Computed values

Calculations on an O atom (in C5H14InO; bonded to H, C and In; accepting an H bond from O, donating an H bond to O) of reacted InMe2(OiPr) (turned into C5H14InO (with H from the slab, on O)) on α-cristobalite SiO2(101) slab with single (Q3) silanols at a coverage of 4.9 nm⁻² (adsorbate coverage of 0.61 per nm²) with r2SCAN on r2SCAN+rVV10 geometries (remark: other products may be lower) yield a Bader effective charge of oxygen in the ground state of -1.24 e, an O Bader charge (core-hole state, incl. hole charge) of -0.76 e and a screening electrons gained by the adsorbate with the core hole (Bader count, which overstates charge transfer) of 0.11.
Calculations on a surface O atom (bonded to Hf, and to Hf of the adsorbate; accepting an H bond from O; level with the adsorbate-free surface's top heavy atom) beside the adsorbed product of the step O-H* + HfCp(NMe2)3 → O-Hf(NMe2)3* + CpH on surface-hydroxylated m-HfO2(-111) (2.3 OH_t and 2.3 OH_br per nm²) (adsorbate coverage of 0.76 per nm²) with r2SCAN on r2SCAN+rVV10 geometries (remark: the product may have lower forms) yield a Bader effective charge of oxygen in the ground state of -1.24 e and an O Bader charge (core-hole state, incl. hole charge) of -0.75 e.